- trigonal PaK₃Ge₂O₈ (P3̄m1): r2SCAN distance to the next valence band 0.00 eV
- TbBO3 (Ama2): r2SCAN distance to the next valence band 0.22 eV
- tetragonal HgCdS₄C₄N₄ (I4̄): r2SCAN distance to the next valence band 0.02 eV
- orthorhombic Ti₂Ca₃O₇ (Imm2): r2SCAN distance to the next valence band 0.05 eV
- tetragonal PtKPS₄ (I4/mcm): r2SCAN+rVV10 distance to the next valence band 0.29 eV
- tetragonal AgThPO (P4/nmm): r2SCAN distance to the next valence band 0.00 eV
- trigonal SnMgCaCl₆ (P3̄1c): r2SCAN+rVV10 distance to the next valence band 0.61 eV
- orthorhombic RhSrTlF₆ (Imma): r2SCAN distance to the next valence band 0.06 eV
- monoclinic NiBi₂CaO₆ (P2₁/c): r2SCAN+U distance to the next valence band 0.00 eV
- triclinic WTmO₄Br (P1̄): r2SCAN distance to the next valence band 0.51 eV
- monoclinic MoBa₃O₆ (P2₁/c): r2SCAN distance to the next valence band 0.00 eV
- monoclinic Ag₂SrGeSe₂S₂ (C2): r2SCAN distance to the next valence band 1.74 eV
- orthorhombic BSF (Amm2): r2SCAN+rVV10 distance to the next valence band 1.64 eV
- monoclinic Bi₂Pb₃O₈ (C2/m): r2SCAN distance to the next valence band 0.15 eV
- monoclinic ErHo₂Rb₃O₆ (C2/m): r2SCAN distance to the next valence band 0.00 eV
- orthorhombic AgTlTe (Pnma): r2SCAN+rVV10 distance to the next valence band 0.10 eV
- orthorhombic BaTeS₂ (Imm2): r2SCAN+rVV10 distance to the next valence band 1.58 eV
- Sm2SiO4Te (P21/c): r2SCAN distance to the next valence band 0.20 eV
- orthorhombic GaScSr₂Se₅ (Cmc2₁): r2SCAN+rVV10 distance to the next valence band 0.01 eV
- orthorhombic HfC₂N₄ (Pbcn): r2SCAN distance to the next valence band 0.05 eV
- rhombohedral NbNaN₂ (R3̄m): r2SCAN distance to the next valence band 0.00 eV
- orthorhombic Cu₂AgTlBr₄ (I222): r2SCAN+rVV10 distance to the next valence band 0.60 eV
- rhombohedral BaHfB₂O₆ (R3̄c): r2SCAN distance to the next valence band 0.00 eV
- monoclinic Zn₃K₂Cl₈ (C2/m): r2SCAN+rVV10 distance to the next valence band 0.00 eV
- α-GaLi₅O₄: r2SCAN distance to the next valence band 0.00 eV
- cubic Ga₃Na₄Ge₃O₁₂Cl (P4̄3n): r2SCAN distance to the next valence band 0.00 eV
- triclinic C₇H₁₆AgB₁₁N₄ (P1̄): r2SCAN+rVV10 distance to the next valence band 0.00 eV
- rhombohedral AcNa₂KBr₆ (R3): r2SCAN+rVV10 distance to the next valence band 0.00 eV
- triclinic C₇H₈N₂O₄S (P1̄): r2SCAN+rVV10 distance to the next valence band 0.07 eV
- monoclinic KRbGeSe₂S (C2/m): r2SCAN+rVV10 distance to the next valence band 0.06 eV
- trigonal KCdAu₃C₆N₆ (P312): r2SCAN distance to the next valence band 0.00 eV
- hexagonal Fe₂Mg₄LiH₁₃ (P6₃/mmc): r2SCAN distance to the next valence band 0.00 eV